{"formula": "La4RhAu2In", "sg": "R-3m", "case": "at 4.5 GPa", "xc": "GGA-PBEsol", "volume [Å³/atom]": 24.3}
{"formula": "Sc2Ge2Se7", "sg": "C2/m", "xc": "MACE-MPA-0 (machine-learned potential)", "bulk modulus [GPa]": 39}
{"formula": "Pb3Zn2S2Te3", "sg": "Imm2", "xc": "r²SCAN", "calculated band gap [eV]": 0.36}
{"formula": "cubic Hf3N4", "sg": "I-43d", "case": "-2.4% uniaxial strain along [111]", "experiment": "unstrained Hf3N4 (cubic Th3P4 type, I-43d): band gap = 1.8 eV (nearly direct; spectroscopy combined with theory, soft X-ray spectroscopy)", "xc": "GLLB-SC", "calculated smallest direct gap [eV]": 2.272}
{"formula": "La4Ir3Ge", "sg": "Pmm2", "case": "at 3 GPa", "xc": "GGA-PBEsol", "density of states within about 0.2 eV of the Fermi level [states/eV per atom]": 0.556}
{"formula": "MgNbO3 (magnesium niobium oxide)", "sg": "Cmcm", "xc": "GGA-PBEsol", "energy of formation [eV/atom]": -2.60}
{"formula": "LaOs2Ge2", "sg": "I4/mmm", "xc": "MACE-MPA-0 (machine-learned potential)", "shear modulus (Hill average) [GPa]": 64.21, "Young's modulus (Hill average) [GPa]": 163.2, "elastic constant C11 [GPa]": 200.0, "elastic constant C12 [GPa]": 67.32, "elastic constant C13 [GPa]": 93.39, "elastic constant C33 [GPa]": 162.8}
{"formula": "HfTaV2O6", "sg": "R3", "case": "at 5 GPa", "xc": "HSE", "largest spin moment on one atom [μB]": 2.476}
{"formula": "Ir-Co-Pd-Ga compound IrCo2PdGa4", "sg": "R-3m", "xc": "r²SCAN", "energy of formation [eV/atom]": -0.34}
{"formula": "PbSiC2", "sg": "Pmm2", "case": "at 1 GPa", "xc": "r²SCAN+rVV10", "density of states within about 0.2 eV of the Fermi level [states/eV per atom]": 0.304}
{"formula": "Ti-Co-Al compound Ti3Co5Al4", "sg": "Pmm2", "case": "+4.5% biaxial strain in the (010) plane", "xc": "GGA-PBEsol", "longest distance from Al to its first shell of neighbours [Å]": 3.607, "strain normal to the (010) plane [%]": -3.653}
{"formula": "RuCu4Al5", "sg": "C2/m", "xc": "GGA-PBEsol", "remark": "without LO-TO splitting", "top optical phonon [cm-1]": 376}